1. Cd5ZnS4Te2 [P3m1], P substituting for Te (site 2 of 2), 1 in 8: SevenNet-l3i5 (machine-learned potential) substitution energy 0.81 eV
2. RuCoNi2 [R-3m, no. 166], (10-10) slab, 6.6 Å film: PBEsol mean distance to the nearest neighbour 2.413 Å, distance between the film's outermost nuclei 5.682 Å, shortest distance between two atoms 2.347 Å
3. Al3B3As4Sb2 [P3m1, no. 156], sulfur substitutional on arsenic (SAs) (site 2 of 4), 1 in 12: mBEEF (remark: doubtful: it includes the strain energy of another functional's geometry) substitution energy 0.19 eV
4. full-Heusler ScPd2Sn, tantalum substitutional on scandium (TaSc), 1 in 8: PBEsol density of states within about 0.4 eV of the Fermi level 0.461 states/eV per atom
5. TaNi4Ga [C2/m, no. 12], (1 0 0) slab, 6.4 Å film: optB88-vdW work function 4.60 eV
6. Li2MgIn [Fm-3m, no. 225]: HSE12s+SOC density of states within about 0.2 eV of the Fermi level 0.274 states/eV per atom, mean Fermi velocity 10.87 10⁵ m/s
7. Ni3Sb [Pm-3n, no. 223], lead substitutional on antimony (PbSb), 1 in 8: r2SCAN-L density of states within about 0.4 eV of the Fermi level 1.224 states/eV per atom
8. La3Cu4P4O2 [I4/mmm, no. 139], (1 0 1) slab, 7.9 Å film: PBEsol surface energy 1.12 J/m2
9. HfZr3N2 [Amm2, no. 38], oxygen substitutional on nitrogen (ON) (next to 1 Hf and 5 Zr), 1 in 8: HSE06 density of states within about 0.4 eV of the Fermi level 0.340 states/eV per atom
10. Sc2Ir5B2Si [P4/mbm, no. 127], neutral scandium on the iridium site (ScIr) (4-fold site), 40-atom cell: LDA density of states within about 0.4 eV of the Fermi level 0.288 states/eV per atom
11. 1T-cobalt diselenide, two-dimensional (2D) nanosheet, 3 layers: r2SCAN+rVV10 cleavage energy 0.69 J/m2
12. Au2Sn3 [R-3c, no. 167], silver substitutional on gold (AgAu), 1 in 12: HSEsol density of states within about 0.4 eV of the Fermi level 0.353 states/eV per atom
13. MgCu2O4 [Imma], neutral Cu vacancy (6-fold site), 28-atom cell: r2SCAN (remark: doubtful) density of states within about 0.4 eV of the Fermi level 0.410 states/eV per atom, spin polarisation near the Fermi level -55.65 %, net spin moment of the cell 7.248 μB, largest spin moment on one atom 0.800 μB
14. TaNb3Ru4 [P4/mmm, no. 123], (1 1 0) slab, 6.4 Å film: HSE12s (remark: doubtful: it includes the strain energy of another functional's geometry) surface energy 2.63 J/m2
15. MgLa2YO [P4/mmm, no. 123], neutral yttrium on the lanthanum site (YLa), 30-atom cell: r2SCAN+SOC density of states within about 0.4 eV of the Fermi level 0.800 states/eV per atom
16. beta-tridymite SiO2 [P63/mmc]: EV93 (remark: doubtful) hole mass (harmonic mean over directions) 1.525 m_e